Simulation summary

monoclinic Sb₃O₄F [#14]
functional: DFT (r2SCAN)
ΔEf: -1.60 eV atom⁻¹

trigonal In₂VSe₄ (indium vanadium selenide) [#164]
functional: r2SCAN+rVV10
ΔEf: -0.79 eV atom⁻¹

orthorhombic P₄Se₅ [#33]
functional: r2SCAN+D4
ΔEf: -0.07 eV atom⁻¹

double perovskite Ba₂InTaO₆
functional: r2SCAN+rVV10
ΔEf: -3.05 eV atom⁻¹

BaGdSb [P4/nmm]
functional: DFT (r2SCAN)
ΔEf: -1.07 eV atom⁻¹

Lu₂MnSe₄ spinel
functional: DFT (r2SCAN)
ΔEf: -1.76 eV atom⁻¹

LiNbO3-type FeInO₃
functional: r2SCAN+U
ΔEf: -1.79 eV atom⁻¹

tetragonal Hf-Fe-Al compound HfFeAl₅ [#123]
functional: DFT (r2SCAN)
ΔEf: -0.34 eV atom⁻¹